DFT results

| crystal | case | functional | result |
|---|---|---|---|
| entrance-channel complex of the protolysis PtCl₂(CO)₂(g) + CH₃C(O)OH(g) → Pt(CH₃C(O)O)Cl(CO)₂(g) + HCl(g) | multiplicity = 1 | ωB97X-D3(BJ) | H-Cl distance (bond that the reaction forms) 2.25 Å; H-Cl Mayer bond order (bond that the reaction forms) 0.10 |
| transition state for the gas-phase protolysis reaction WO(OH)Cl₃ + H₂O → WO(OH)₂Cl₂ + HCl | S = 0 pathway | ωB97X-D3(BJ) | H-Cl distance (forming bond) 1.46 Å; H-Cl Mayer bond order (forming bond) 0.64 |
| the reactant complex of the gas-phase reaction WCl5 + Si(NH2)(OSiH3)3 → W(NHSi(OSiH3)3)Cl4 + HCl | doublet; second reactant: a molecular model of an amino group on oxide; surface modeled: silicon oxynitride | ωB97X-D3(BJ) | H-Cl distance (bond that the reaction forms) 2.67 Å; H-Cl Mayer bond order (bond that the reaction forms) 0.00 |
| pre-reactive complex for the protonolysis reaction AlCl₂F + HF → AlClF₂ + HCl in the gas phase | multiplicity = 1 | ωB97X-D3(BJ) | H-Cl distance (bond that the reaction forms) 3.69 Å; H-Cl Mayer bond order (bond that the reaction forms) 0.00 |